Computed values

r2SCAN meta-GGA predicts that MgAu5 (P-62m) has a colour CIELAB (L*) of 91, a colour CIELAB (a*) of -3, a colour CIELAB (b*) of 21 and a colour CIELAB (C*) of 21.

r2SCAN meta-GGA predicts that LaYAl6 (R3m) has a colour CIELAB (L*) of 83, a colour CIELAB (a*) of -1, a colour CIELAB (b*) of -2 and a colour CIELAB (C*) of 2.

r2SCAN meta-GGA predicts that Ag4ZnSn (P4/mmm) has a colour CIELAB (L*) of 92, a colour CIELAB (a*) of 1, a colour CIELAB (b*) of 0.00 and a colour CIELAB (C*) of 1.

r2SCAN meta-GGA gives Ti5Ta5Si6 (Amm2) a colour CIELAB (L*) of 78, a colour CIELAB (a*) of -2, a colour CIELAB (b*) of 3 and a colour CIELAB (C*) of 4.

r2SCAN meta-GGA gives Mg6AuBi2 (P-62m) a colour CIELAB (L*) of 82, a colour CIELAB (a*) of 0.00, a colour CIELAB (b*) of 1 and a colour CIELAB (C*) of 1.

r2SCAN meta-GGA gives Gd2CoSi2 (C2/m) a colour CIELAB (L*) of 73, a colour CIELAB (a*) of -1, a colour CIELAB (b*) of 3 and a colour CIELAB (C*) of 3.

r2SCAN meta-GGA gives CaPt2ZnAl (I-4m2) a colour CIELAB (L*) of 81, a colour CIELAB (a*) of 2, a colour CIELAB (b*) of 8 and a colour CIELAB (C*) of 8.

r2SCAN meta-GGA gives beta-disilver selenide a colour CIELAB (L*) of 70, a colour CIELAB (a*) of -2, a colour CIELAB (b*) of -2 and a colour CIELAB (C*) of 3.

r2SCAN meta-GGA predicts that Pd4AuHgAs (P4/mmm) has a colour CIELAB (L*) of 81, a colour CIELAB (a*) of 0.00, a colour CIELAB (b*) of 5 and a colour CIELAB (C*) of 5.

r2SCAN meta-GGA gives Y2Pt9Bi (P4/mmm) a colour CIELAB (L*) of 79, a colour CIELAB (a*) of 2, a colour CIELAB (b*) of -5 and a colour CIELAB (C*) of 5.

r2SCAN meta-GGA gives CmAuAl4Ge2 (R-3m) a colour CIELAB (L*) of 75, a colour CIELAB (a*) of -1, a colour CIELAB (b*) of 0.00 and a colour CIELAB (C*) of 1.

r2SCAN meta-GGA gives CaAgGe (Imm2) a colour CIELAB (L*) of 77, a colour CIELAB (a*) of -2, a colour CIELAB (b*) of -5 and a colour CIELAB (C*) of 6.

r2SCAN meta-GGA gives ScIrPtIn (I-4m2) a colour CIELAB (L*) of 78, a colour CIELAB (a*) of 1, a colour CIELAB (b*) of 5 and a colour CIELAB (C*) of 5.

r2SCAN meta-GGA gives Ru5PtAl6 (Immm) a colour CIELAB (L*) of 64, a colour CIELAB (a*) of 0.00, a colour CIELAB (b*) of -8 and a colour CIELAB (C*) of 8.

r2SCAN meta-GGA predicts that Sr6Ag5Ga (Immm) has a colour CIELAB (L*) of 70, a colour CIELAB (a*) of 1, a colour CIELAB (b*) of -9 and a colour CIELAB (C*) of 9.

r2SCAN meta-GGA predicts that CoNi (P-3m1) has a colour CIELAB (L*) of 86, a colour CIELAB (a*) of 0.00, a colour CIELAB (b*) of 1 and a colour CIELAB (C*) of 1.